First-principles data

Formula; Case; Method; Remark; Result
amorphous In-Ga-Zn-O (In:Ga:Zn = 2:3:1); "metal with a share of the trapped electrons at interstitial H (charge -1; with two electrons trapped on metals)"; HSE06 on r2SCAN geometries; "such values missed their lab check, which had only other elements; a learned potential made the glass; some sites may ionize in a larger cell; some sites aren't minima in HSE06; some sites include a lasting rearrangement of the glass; most sites are probably less stable than at charge +1"; "absolute value of C_Q(¹¹⁵In), averaged over 33 In-occupied sites 294 MHz; ¹¹⁵In C_Q magnitude (min. of 33 In sites) 136 MHz; upper end of the range of ¹¹⁵In C_Q magnitudes at 33 indium sites 532 MHz; variability (1 SD) in the magnitude of the ¹¹⁵In QCC (C_Q) across 33 In-occupied sites 90 MHz; absolute value of C_Q(¹¹⁵In), averaged over the 7 sites with 3-fold oxygen coordination 302 MHz; absolute value of C_Q(¹¹⁵In), averaged over the 22 sites with 4-fold oxygen coordination 296 MHz"
amorphous In-Ga-Zn-O (In:Ga:Zn = 3:1:1); metal with a share of the trapped electrons at an O vacancy (charge 0); HSE06 on r2SCAN geometries; "such values missed their lab check, which had only other elements; a learned potential made the glass; some sites may ionize in a larger cell; some sites aren't minima in HSE06; some sites include a lasting rearrangement of the glass"; absolute value of C_Q(¹¹⁵In), averaged over the 8 sites with 5-fold oxygen coordination 163 MHz
amorphous In-Ga-Zn-O (In:Ga:Zn = 4:2:3); metal atom (of those within 4 Å) whose 1s level changes most at interstitial H (charge +1); r2SCAN; "such values missed their lab check, which had only other elements; a learned potential made the glass; some sites aren't minima in HSE06; some sites include a lasting rearrangement of the glass"; "absolute value of C_Q(¹¹⁵In), averaged over 10 In-occupied sites 196 MHz; ¹¹⁵In C_Q magnitude (min. of 10 In sites) 40 MHz; upper end of the range of ¹¹⁵In C_Q magnitudes at 10 indium sites 346 MHz; variability (1 SD) in the magnitude of the ¹¹⁵In QCC (C_Q) across 10 In-occupied sites 84 MHz; absolute value of C_Q(¹¹⁵In), averaged over the 6 sites with 5-fold oxygen coordination 200 MHz"
amorphous InGaZnO4 (cooled at 270 K/ps); "metal with a share of the trapped electrons at interstitial H (charge -1; with two electrons trapped on metals)"; r2SCAN; "such values missed their lab check, which had only other elements; a learned potential made the glass; some sites may ionize in a larger cell; some sites aren't minima in HSE06; some sites include a lasting rearrangement of the glass; most sites are probably less stable than at charge +1"; "absolute value of C_Q(¹¹⁵In), averaged over 38 In-occupied sites 302 MHz; ¹¹⁵In C_Q magnitude (min. of 38 In sites) 111 MHz; upper end of the range of ¹¹⁵In C_Q magnitudes at 38 indium sites 540 MHz; variability (1 SD) in the magnitude of the ¹¹⁵In QCC (C_Q) across 38 In-occupied sites 82 MHz; absolute value of C_Q(¹¹⁵In), averaged over the 18 sites with 4-fold oxygen coordination 279 MHz"
amorphous In-Ga-Zn oxide (In:Ga:Zn = 2:1:2); nearest metal to an H on metal at an O vacancy holding two H (charge 0); HSE06 on r2SCAN geometries; "such values missed their lab check, which had only other elements; a learned potential made the glass; some sites include a lasting rearrangement of the glass"; "absolute value of C_Q(¹¹⁵In), averaged over 7 In-occupied sites 296 MHz; ¹¹⁵In C_Q magnitude (min. of 7 In sites) 122 MHz; upper end of the range of ¹¹⁵In C_Q magnitudes at 7 indium sites 493 MHz; variability (1 SD) in the magnitude of the ¹¹⁵In QCC (C_Q) across 7 In-occupied sites 139 MHz"
amorphous In-Ga-Zn-O (In:Ga:Zn = 1:3:2); "metal with a share of the trapped electrons at interstitial H (charge -1; with two electrons trapped on metals)"; r2SCAN; "such values missed their lab check, which had only other elements; a learned potential made the glass; some sites may ionize in a larger cell; some sites include a lasting rearrangement of the glass; most sites are probably less stable than at charge +1"; "absolute value of C_Q(¹¹⁵In), averaged over 27 In-occupied sites 312 MHz; ¹¹⁵In C_Q magnitude (min. of 27 In sites) 106 MHz; upper end of the range of ¹¹⁵In C_Q magnitudes at 27 indium sites 508 MHz; variability (1 SD) in the magnitude of the ¹¹⁵In QCC (C_Q) across 27 In-occupied sites 103 MHz; absolute value of C_Q(¹¹⁵In), averaged over the 7 sites with 3-fold oxygen coordination 313 MHz; absolute value of C_Q(¹¹⁵In), averaged over the 13 sites with 4-fold oxygen coordination 305 MHz"
amorphous In-Ga-Zn-O (In:Ga:Zn = 1:1:2); metal atom (of those within 4 Å) whose 1s level changes most at an O vacancy (charge +2); HSE06 on r2SCAN geometries; "such values missed their lab check, which had only other elements; a learned potential made the glass; most sites include a lasting rearrangement of the glass"; "absolute value of C_Q(¹¹⁵In), averaged over 7 In-occupied sites 316 MHz; ¹¹⁵In C_Q magnitude (min. of 7 In sites) 191 MHz; upper end of the range of ¹¹⁵In C_Q magnitudes at 7 indium sites 403 MHz; variability (1 SD) in the magnitude of the ¹¹⁵In QCC (C_Q) across 7 In-occupied sites 76 MHz"
a-In2O3; nearest metal to an H on metal at an O vacancy holding one H (charge +1); r2SCAN; "such values missed their lab check, which had only other elements; a learned potential made the glass; some sites include a lasting rearrangement of the glass"; "absolute value of C_Q(¹¹⁵In), averaged over 21 In-occupied sites 195 MHz; ¹¹⁵In C_Q magnitude (min. of 21 In sites) 62 MHz; upper end of the range of ¹¹⁵In C_Q magnitudes at 21 indium sites 330 MHz; variability (1 SD) in the magnitude of the ¹¹⁵In QCC (C_Q) across 21 In-occupied sites 77 MHz; ⟨abs(C_Q)⟩ of ¹¹⁵In over 8 sites bonded to 4 O and 1 H 205 MHz; ⟨abs(C_Q)⟩ of ¹¹⁵In over 13 sites bonded to 5 O and 1 H 189 MHz"
amorphous In-Ga-Zn-O (In:Ga:Zn = 10:1:1); "metal with a share of the trapped electrons at an O vacancy holding one H (charge -1; with two electrons trapped on metals)"; LAK on r2SCAN geometries; "such values missed their lab check, which had only other elements; a learned potential made the glass; most sites may ionize in a larger cell; some sites aren't minima in HSE06; some sites include a lasting rearrangement of the glass; most sites are probably less stable than at charge +1"; absolute value of C_Q(¹¹⁵In), averaged over the 20 sites with 4-fold oxygen coordination 234 MHz
amorphous indium-gallium oxide (2:1 In:Ga); "metal with a share of the trapped electrons at an O vacancy holding one H (charge -1; with two electrons trapped on metals)"; HSE06 on r2SCAN geometries; "such values missed their lab check, which had only other elements; a learned potential made the glass; most sites may ionize in a larger cell; some sites aren't minima in HSE06; some sites include a lasting rearrangement of the glass; most sites are probably less stable than at charge +1"; "absolute value of C_Q(¹¹⁵In), averaged over 26 In-occupied sites 284 MHz; ¹¹⁵In C_Q magnitude (min. of 26 In sites) 103 MHz; upper end of the range of ¹¹⁵In C_Q magnitudes at 26 indium sites 461 MHz; variability (1 SD) in the magnitude of the ¹¹⁵In QCC (C_Q) across 26 In-occupied sites 108 MHz; absolute value of C_Q(¹¹⁵In), averaged over the 3 sites with 3-fold oxygen coordination 342 MHz; ⟨abs(C_Q)⟩ of ¹¹⁵In over 3 sites bonded to 3 O and 1 H 398 MHz"